formula & system & theory & remark & result \\
\hline
free-standing (001) slab of polar orthorhombic (Pca21) ZrO$_{2}$ with 6 cation layers & polar c axis, 1×2 supercell, 2 OH⁻ adsorbed on the positive surface and as many H⁺ on the negative, 1 Ba substituting for Zr and 1 O vacancy, all per 53 Å² cell, dopants in the central layers & one-shot HSE06 on r2SCAN+rVV10 orbitals and geometries & not checked against measurements & E$_{sol}$ per Ba (rocksalt BaO → monoclinic ZrO$_{2}$) 0.277 eV per Ba \\
isolated slab of 6 cation layers cleaved from bulk rutile TiO$_{2}$ (P42/mnm) along the (110) plane & 2×1 surface cell, unpassivated surfaces, 1 Ba_Ti and 1 V_O per 38 Å² supercell, dopants in the central layers of the slab & LDA on r2SCAN+rVV10 geometries & not checked against measurements & solution energy (taking up rock-salt BaO and giving off rutile TiO2) 0.875 eV per Ba; absolute change on doping in the vacuum-level difference between the two faces 0.59 eV \\